Within DFT (PBEsol), SnCuAg2 (space group #6) is found to have a formation enthalpy of 0.0 eV atom⁻¹.